Task: estimate the HSE06 result for IrCu4Al5 (P4/m).
Answer: density of states within about 0.2 eV of the Fermi level 0.216 states/eV per atom

Q: What does PBEsol give for TiAg2 (Cmcm) (remark: not the ground state)?
A: The calculated band gap is 0.0 eV.

Q: What does r2SCAN give for Mn2CoGa (F-43m) (biaxially strained by +2.4% in the (111) plane, cell otherwise fixed)?
A: The density of states within about 0.2 eV of the Fermi level is 0.483 states/eV per atom, the mean Fermi velocity is 4.048 10⁵ m/s, the spin polarisation near the Fermi level is -8.82 %, the largest spin moment on one atom is 3.719 μB, the energy relative to the unstrained cell is 16.84 meV/atom and the mean in-plane stress, positive in tension is 8.065 GPa.

Q: What does WC give for Hg2GeO4 (Fddd) (remark: doubtful: it includes the strain energy of another functional's geometry)?
A: The energy of formation is -0.9 eV/atom.

Q: What does rMS-RPBEl give for Ni3B (R-3c)?
A: The energy of formation is 0.0 eV/atom.
Experiment gives Ni3B (orthorhombic, Pnma) a formation enthalpy of -88.9 kJ/mol (298 K).

Q: What does r2SCAN give for Ag3CuAl6 (P-3m1)?
A: The volume is 16 Å³/atom.

Task: estimate the PET-OMat-S (machine-learned potential) result for In2NP (R3m).
Answer: volume 21 Å³/atom

Task: estimate the PBEsol+DMFT result for PdNi5 (Cmmm).
Answer: largest lasting moment of a d shell in the paramagnet 0.436 μB, largest instantaneous moment of a d shell 1.045 μB and mass enhancement of the quasiparticles 2.527

Q: What does TPSS give for CsCl-type FeSi (remark: doubtful: the average over energy may be far from the value at the Fermi level itself, and can even change the other way)?
A: The density of states within about 0.2 eV of the Fermi level is 0.305 states/eV per atom.

Task: estimate the PBEsol result for AgZnPO4 (I-4).
Answer: energy of formation -1.7 eV/atom

Q: What does vdW-DF-cx give for Rb2BiSbO4 (C2) (uniaxial strain ε = -1.5% along [100]) (remark: doubtful: it relaxed to a cell whose proportions differ from the given one's by over 8%)?
A: The volume is 20 Å³/atom.

Task: estimate the SG4 result for Cs2SF4Cl2 (I4/m) (remark: doubtful: it includes the strain energy of another functional's geometry).
Answer: energy of formation -1.7 eV/atom

Task: estimate the PBEsol result for Hf2N2Te (Immm).
Answer: shear modulus (Hill average) 55.92 GPa, Young's modulus (Hill average) 146.1 GPa, Poisson's ratio (Hill average) 0.306, longitudinal speed of sound in a polycrystal 4.685 km/s, transverse speed of sound in a polycrystal 2.477 km/s and elastic Debye temperature 310.7 K

Q: What does HSE06 give for In2BNAs2 (Cm)?
A: The volume is 18 Å³/atom.

Task: estimate the PET-OMat-S (machine-learned potential) result for Y4GePTe2 (P2/m).
Answer: elastic Debye temperature 298.2 K

Task: estimate the PET-OMAD-S (machine-learned potential) result for PtCu2Al4 (Cmmm) (remark: without LO-TO splitting).
Answer: top optical phonon 367 cm-1